With LDA, we obtain for TiMnCoSn (F$\bar{4}$3m) a density of states within about 0.2 eV of the Fermi energy of 0.306 states/eV per atom and an average electron speed at the Fermi level of 1.599 10⁵ m/s.